otherwise hydrogen-terminated Si(110) surface, band of the Si-H stretch of SiH bonded to Ge and two Si (one mode per cell) at the reacting site before the step SiH2Cl2(g) → SiH2Cl* + Cl* (at two bonded surface atoms (bare Ge and bare Ge)), 1.3 nm² cell | GGA-PBEsol | mean internuclear distance r of the bonds taking part in the stretch: 1.513 Å